First-principles data

[PBEsol] GeSi10C (P3m1): wavenumber of the lowest-lying optical phonon at the Brillouin zone centre (negative if imaginary) = 64.19 cm-1
[PBEsol0] In3Al2P2Sb3 (R3m), -3% biaxial strain in the (0001) plane: volume per atom = 27 A^3/atom
[LDA] PdIn (Pm-3m): DOS near EF (about ±0.2 eV) = 0.339 states/eV per atom, avg. Fermi velocity vF = 10.14 10⁵ m/s
[r²SCAN] ZnGa2SnN4 (I-4): lattice parameter a = 4.644 Å, lattice constant c = 9.213 Å, mass density = 6.345 g cm⁻³, average distance from each atom to its closest neighbor = 1.980 Å
[r²SCAN] Rb2NbSeBr3F2 (Fmm2): volume per atom = 30 A^3/atom
[r²SCAN] W2Cu (Fmmm): DOS near EF (about ±0.2 eV) = 0.591 states/eV per atom, avg. Fermi velocity vF = 5.596 10⁵ m/s, GH = 86.20 GPa, Young's modulus (Voigt–Reuss–Hill average) = 232.5 GPa, Poisson's ratio (Hill) = 0.349, longitudinal wave velocity of the polycrystalline aggregate = 4.773 km/s
[WC] Ti4GePN2 (P-6m2): volume per atom = 12 A^3/atom
[r²SCAN] GeSi3 (P-4m2), +0.75% biaxial strain in the (001) plane: volume per atom = 21 A^3/atom
[HSE06] Co3NiRu4 (Im-3m) (remark: doubtful; without LO-TO splitting): highest Γ-point phonon frequency = 279 cm-1
[PBEsol] Cd6S2TeSe3 (Cm): E_f = -0.5 eV per atom
[rVV10] InSbSe3 (Cmc21), -3% uniaxial strain along [100]: wavenumber of the lowest-lying optical phonon at the Brillouin zone centre (negative if imaginary) = 22.89 cm-1
[r²SCAN] chalcopyrite cadmium silicon phosphide, -1.5% biaxial strain in the (001) plane: out-of-plane strain ε⊥ for the (001) orientation = 1.787 %